{"compound": "Mn2Si2O5(TeO3)", "space_group": "Cm", "method": "r2SCAN+U", "largest atomic moment [μB]": 4.08, "magnetisation [T]": 0.00, "lead of parallel spins over the best other order [meV per magnetic atom]": -51}
{"compound": "Pr3Fe2Sb6", "space_group": "P2/c", "method": "r2SCAN meta-GGA", "remark": "4f moments left out", "largest atomic moment [μB]": 2.96, "magnetisation [T]": 0.00, "size of the spin polarisation at Fermi level [%]": 0.00, "lead of parallel spins over the best other order [meV per magnetic atom]": -93}
{"compound": "NiSe2O7", "space_group": "P-1", "method": "r2SCAN+U+rVV10", "largest atomic moment [μB]": 1.72, "magnetisation [T]": 0.00, "lead of parallel spins over the best other order [meV per magnetic atom]": -7}
{"compound": "CoTcN2", "space_group": "P-6m2", "method": "r2SCAN meta-GGA", "remark": "the magnetic order is undecided", "largest atomic moment [μB]": 1.21, "magnetisation [T]": 0.00}
{"compound": "Cr18Si5O33(CH3)5(BO3)", "space_group": "R3", "method": "r2SCAN+U+rVV10", "largest atomic moment [μB]": 2.39, "magnetisation [T]": 0.00, "lead of parallel spins over the best other order [meV per magnetic atom]": -84}
{"compound": "FeCo2", "space_group": "P4/mmm", "method": "r2SCAN meta-GGA", "largest atomic moment [μB]": 3.02, "magnetisation [T]": 2.29, "size of the spin polarisation at Fermi level [%]": 63, "lead of parallel spins over the best other order [meV per magnetic atom]": 278}
{"compound": "Y4V3SiO16", "space_group": "C222", "method": "r2SCAN+U", "remark": "the magnetic order is undecided", "largest atomic moment [μB]": 0.18, "magnetisation [T]": 0.04, "size of the spin polarisation at Fermi level [%]": 99, "lead of parallel spins over the best other order [meV per magnetic atom]": -1}
{"compound": "NaCr2Te4", "space_group": "R-3m", "method": "r2SCAN+rVV10", "largest atomic moment [μB]": 3.15, "magnetisation [T]": 0.00, "size of the spin polarisation at Fermi level [%]": 0.00, "lead of parallel spins over the best other order [meV per magnetic atom]": -9}
{"compound": "MnIrSn", "space_group": "F-43m", "method": "r2SCAN meta-GGA", "largest atomic moment [μB]": 3.90, "magnetisation [T]": 0.00, "size of the spin polarisation at Fermi level [%]": 0.00, "lead of parallel spins over the best other order [meV per magnetic atom]": -175}
{"compound": "KV6Si8O24", "space_group": "C2/m", "method": "r2SCAN meta-GGA", "remark": "the magnetic order is undecided", "largest atomic moment [μB]": 2.04, "magnetisation [T]": 0.08, "size of the spin polarisation at Fermi level [%]": 43, "lead of parallel spins over the best other order [meV per magnetic atom]": -75.2}
{"compound": "CuGe10MoTe8Se4", "space_group": "P3m1", "method": "r2SCAN+rVV10", "remark": "the magnetic order is undecided", "largest atomic moment [μB]": 2.18, "magnetisation [T]": 0.00, "lead of parallel spins over the best other order [meV per magnetic atom]": -1}
{"compound": "Cu3Nb4O14", "space_group": "P2_1/c", "method": "r2SCAN meta-GGA", "remark": "the magnetic order is undecided", "largest atomic moment [μB]": 0.98, "magnetisation [T]": 0.05, "size of the spin polarisation at Fermi level [%]": 100, "lead of parallel spins over the best other order [meV per magnetic atom]": -0.7}
{"compound": "CuCo5Te8", "space_group": "F-43m", "method": "r2SCAN meta-GGA", "largest atomic moment [μB]": 1.81, "magnetisation [T]": 0.08, "size of the spin polarisation at Fermi level [%]": 40, "lead of parallel spins over the best other order [meV per magnetic atom]": 47}
{"compound": "TiV2N3", "space_group": "P-3m1", "method": "r2SCAN meta-GGA", "largest atomic moment [μB]": 1.27, "magnetisation [T]": 0.00, "size of the spin polarisation at Fermi level [%]": 0.00, "lead of parallel spins over the best other order [meV per magnetic atom]": -160}
{"compound": "FeV2N3", "space_group": "P-6m2", "method": "r2SCAN meta-GGA", "largest atomic moment [μB]": 2.54, "magnetisation [T]": 0.00, "size of the spin polarisation at Fermi level [%]": 0.00, "lead of parallel spins over the best other order [meV per magnetic atom]": -13}
{"compound": "Ba3PdRu2O9", "space_group": "P6_3/mmc", "method": "r2SCAN meta-GGA", "largest atomic moment [μB]": 1.47, "magnetisation [T]": 0.00, "lead of parallel spins over the best other order [meV per magnetic atom]": -32}